Simulation summary

- a-InGaZnO (In:Ga:Zn = 1:2:1), O atom (neighbours Ga at 1.85 Å (which has 4 O), Ga at 1.87 Å (4 O), Zn at 1.94 Å (3 O); 2.62 Å from the defect) at an O vacancy (charge 0; the missing O was bonded to 2 In, 1 Ga and 1 Zn; nearest metals Zn at 1.7 Å, In at 2.1 Å, In at 2.1 Å, Ga at 2.5 Å and In at 3.3 Å): LAK on r²SCAN geometries (remark: such values missed their lab check; a learned potential made the glass; the sign means little, as η is near 1) C_Q(¹⁷O) -4.20 MHz, asymmetry ηQ of the quadrupole coupling tensor 0.98
- a-InGaO (In:Ga = 1:2), O atom (bonded to 1 In and 2 Ga at 1.89 to 2.11 Å) (the lower in coupling of 2 such), quenched sample no. 5, free of defects: r²SCAN with semicore states (remark: such values missed their lab check; a learned potential made the glass) C_Q(¹⁷O) 3.58 MHz